* zinc-blende Si0.5Ge0.5, Hg-for-Si substitution, an ordered alloy, charge 0, spin 1, about C3v symmetry, nucleus: Hg with 4 Ge at 2.49 to 2.59 Å, part of the defect, 2.59 Å from the atom with the most spin: PBEsol on HSE06 geometries (remark: the ground state is unsure; the isotropic part lacks core polarization) isotropic ¹⁹⁹Hg hyperfine coupling a -113 MHz, axial ¹⁹⁹Hg hyperfine coupling b (A∥ = a + 2b) -47.1 MHz